Computed values

r2SCAN predicts that a substitutional Er impurity in diamond-cubic germanium [Fd-3m, no. 227] (defect charge +1, Er relaxes away from the ideal site) (remark: rough, as its electronic state depends on the k-points; sensitive to a small gap between the defect's levels; its structure depends on the supercell's size) has a stretching force constant between Er and Ge (the 2 nearest Ge among the neighbors of Er and of its starting site) of 6.5 eV/Å² and a stretching force constant between Er and Ge (the 3rd to 4th nearest Ge among the neighbors of Er and of its starting site) of 5.2 eV/Å².